First-principles data

| Crystal | Case | Method | Remark | Result |
|---|---|---|---|---|
| slab model of the antipolar orthorhombic Pbca Hf0.5Zr0.5O2 (100) surface (free-standing, 6 cation layers) | hkl for a, b, c = 10.0, 5.2, 5.1 Å, Hf and Zr on alternating planes, 1 units of 3 O exchanged for 2 N on each face, per 27 Å² cell | r²SCAN+rVV10 | not checked against measurements | surface energy (mean of both faces, relative to the crystal and free NH3 and H2O at 0 K) 5.36 J/m²; energy relative to the bulk monoclinic (P21/c) phase and free NH3 and H2O at 0 K 1499.4 meV per cation; energy of the crystal that it was cut from relative to the bulk monoclinic (P21/c) phase 21.6 meV per cation; magnitude of the difference between its faces' vacuum levels 1.34 eV |
| a-Al2O3/a-SiO2 stack | Si atom (bonded to 3 O at 1.61 to 1.64 Å and 1 Si at 2.44 Å; 1.4 Å from the defect's centre; 4.3 Å into the amorphous SiO2 from the interface) at an O vacancy (charge 0; 4.8 Å into the amorphous SiO2 from the interface) in a stack | PBEsol ΔSCF on HSE06 geometries | atoms' shifts narrowly missed their lab check; one small model of the interface; the frozen core made Si's shifts 12% too large in test molecules | core-level Si 2p binding-energy shift (relative to the mean line inside the amorphous SiO2 without the defect) -0.66 eV; initial-state part of the Si 2p shift (relative to the mean line inside the amorphous SiO2 without the defect) -0.14 eV; final-state (screening) part of the Si 2p shift (relative to the mean line inside the amorphous SiO2 without the defect) -0.52 eV |
| Ga–O bond cleavage in Ga(OH)2(H2O)-OGa(OH)2(H2O) (a cluster model of Ga2O3) by H2O2 in aqueous solution with the reagent's O–O bond left intact | 3 additional explicit water molecules, 1 M etchant, pathway in which the metal first binds the incoming group | LC-ωPBE-D3(BJ)/SMD//B3LYP-D4 | this method missed its lab check; includes the metal's uptake of water; the metal may hold too few waters; forms with a further bridge, which can be much lower, were left out | Gibbs energy of the first intermediate relative to the separated reactants (with the bond whole and a new group other than water on the metal, 25 °C) 12.2 kJ/mol |
| the reaction CCHCC* → CHCC* + C* on Al/Cu-terminated θ-CuAl2(101) | - | harmonic transition-state theory on optB88-vdW//rev-vdW-DF2 | the same calculation in rev-vdW-DF2 missed its lab check on barriers; the surface itself rearranges | log10 of the forward rate constant in s⁻¹ (200 °C) 3.7; log10 of the forward rate constant in s⁻¹ (300 °C) 5.4; log10 of the forward rate constant in s⁻¹ (400 °C) 6.6; log10 of the backward rate constant in s⁻¹ (300 °C, per site at unit coverages) 3.5 |